Simulation summary

compound; space group; theory; remark; result
orthorhombic Y2Al2SnSi; Amm2; r²SCAN; -; g(EF) 0.28 per eV per atom
monoclinic CaPd2F8; C2/m; r²SCAN; -; "average Ca Bader charge 1.72 e; average Pd Bader charge 1.63 e; average F Bader charge -0.62 e"
orthorhombic La6Zn2Ga; Fmmm; r²SCAN; -; "slope of ln(magnetic moment) vs. ln(volume) 0.48; bulk modulus −V(∂P/∂V) 36.6 GPa"
tetragonal Mn2TiSn; P4/mmm; r²SCAN; -; mean atomic volume 16.6 Å^3/atom
C12H10Br6CuN2O2; P21/c; r2SCAN+rVV10; -; "distance to the convex hull 296 meV per atom; E_coh 4.50 eV atom⁻¹; calculated density 2.70 g/cc"
orthorhombic Sc2Ir3Al; Cmmm; r²SCAN; metallic, and in good metals electrons carry most of the heat; "electronic part of the thermal conductivity at 300 K derived from the electrical resistivity via the W–F law 150 W/(m K); Pugh's ratio B/G 1.97; speed of longitudinal sound waves 5.19 km s⁻¹; speed of sound (transverse waves) 2.86 km s⁻¹; average sound velocity 3.18 km s⁻¹; Debye temperature θD 380 K; lower limit of lattice thermal conductivity 0.98 W/(m K)"
orthorhombic Ru5GaAl6; Immm; r²SCAN; metallic, and in good metals electrons carry most of the heat; "Pugh's ratio B/G 1.83; speed of longitudinal sound waves 6.70 km s⁻¹; speed of sound (transverse waves) 3.77 km s⁻¹; average sound velocity 4.19 km s⁻¹; Debye temperature θD 524 K; lower limit of lattice thermal conductivity 1.4 W/(m K)"
monoclinic BaYbAgS3; C2/m; r²SCAN; -; "average Ag Bader charge 0.44 e; average Ba Bader charge 1.47 e; average Yb Bader charge 1.83 e; average S Bader charge -1.25 e"